Simulation summary

* SiMe3(OMe) adsorbed on TiN(111), with a full layer of O in the places of the next N, coverage 1.08 per nm², intact: r2SCAN+rVV10 (remark: an idealized termination; a bond of the surface opens) deformation energy of the surface 1.42 eV, deformation energy of the adsorbate 0.25 eV, interaction energy of the deformed adsorbate and surface -2.53 eV, nonlocal dispersion term of the adsorption energy -0.35 eV